DFT results

Q: What does r²SCAN give for In3ZnNb12 (Pmmm, No. 47)?
A: The resistivity times mean free path along worst axis is 13.4 ×10⁻¹⁶ Ω m².

Task: estimate the r2SCAN+rVV10 result for Ga2InTe4 (I-42m, No. 121).
Answer: resistivity times mean free path along worst axis 83.3 ×10⁻¹⁶ Ω m²

Task: estimate the r²SCAN result for Y5IrIn4 (P4/mmm).
Answer: resistivity times mean free path along worst axis 38.1 ×10⁻¹⁶ Ω m² and spin polarisation of current -3 %

Q: What does r²SCAN give for Hf2Zr2N3 (C2/m)?
A: The resistivity times mean free path along worst axis is 20.0 ×10⁻¹⁶ Ω m².

Q: What does r²SCAN give for InScSr (P4/nmm, No. 129)?
A: The resistivity times mean free path along worst axis is 522 ×10⁻¹⁶ Ω m².

Task: estimate the r²SCAN result for ZnCuIr (C2/m, No. 12).
Answer: resistivity times mean free path along worst axis 20.2 ×10⁻¹⁶ Ω m²

Q: What does r2SCAN+rVV10 give for Y6InTe5 (C2/m)?
A: The resistivity times mean free path along worst axis is 22.8 ×10⁻¹⁶ Ω m².

Q: What does r2SCAN+rVV10 give for Y2As (Cmcm, No. 63)?
A: The resistivity times mean free path along worst axis is 34.6 ×10⁻¹⁶ Ω m² and the spin polarisation of current is 44 %.

Q: What does r²SCAN give for Ga4Ni7La3 (C2/m, No. 12)?
A: The resistivity times mean free path along worst axis is 34.7 ×10⁻¹⁶ Ω m².

Task: estimate the r²SCAN result for La2MnRh3Sb4 (P-4m2).
Answer: resistivity times mean free path along worst axis 63.6 ×10⁻¹⁶ Ω m² and spin polarisation of current 20 %

Q: What does r2SCAN+rVV10 give for Y2LaSr3Te6 (C2/m, No. 12)?
A: The resistivity times mean free path along worst axis is 33.3 ×10⁻¹⁶ Ω m².

Task: estimate the r²SCAN result for AlZn5Pt6 (Immm, No. 71).
Answer: resistivity times mean free path along worst axis 18.0 ×10⁻¹⁶ Ω m²

Q: What does r²SCAN give for La8O5N3 (R-3m, No. 166)?
A: The resistivity times mean free path along worst axis is 15.2 ×10⁻¹⁶ Ω m².

Task: estimate the r²SCAN result for AuBaGe3 (I4mm, No. 107).
Answer: resistivity times mean free path along worst axis 68.3 ×10⁻¹⁶ Ω m²

Q: What does r²SCAN give for ZnPd8Y3 (R3m, No. 160)?
A: The resistivity times mean free path along worst axis is 23.4 ×10⁻¹⁶ Ω m².

Q: What does r²SCAN give for Y6Mg3Zn (P21/m)?
A: The resistivity times mean free path along worst axis is 54.5 ×10⁻¹⁶ Ω m² and the spin polarisation of current is -11 %.